Computed values

Ga₅InP₃Sb₃ [P3m1], biaxially strained by -1% in the (112̄0) plane by r2SCAN+D3(BJ) => cell volume per atom 24.6 Å3/atom
BaGaO₅Ta [C2/c] by r2SCAN => cell volume per atom 14.5 Å3/atom
AgBaScSeTe₂ [Cmcm] by r2SCAN+D3(BJ)-ATM => cell volume per atom 28.5 Å3/atom
Br₂Ga [C2/m] by vdW-DF-cx => cell volume per atom 31.8 Å3/atom
GaO [Immm] by r2SCAN+D3(BJ)-ATM => cell volume per atom 13.3 Å3/atom
CsF₆NaPb [P312] by optB88-vdW => cell volume per atom 21.8 Å3/atom
AuLiMgTi [F4̄3m] by TM => cell volume per atom 16.0 Å3/atom
NbRu₂Ti [P4/mmm] by AM05 => cell volume per atom 14.8 Å3/atom
C₄GeSi₃Sn₂ [P3m1] by r2SCAN => cell volume per atom 14.5 Å3/atom
Hg₄Se₂Te₅Zn₃ [R3m] by BEEF-vdW => cell volume per atom 32.9 Å3/atom
NbW [Cmmm] by r2SCAN => cell volume per atom 16.7 Å3/atom
As₃Fe₄PTe₄ [P1] by PBEsol => cell volume per atom 17.1 Å3/atom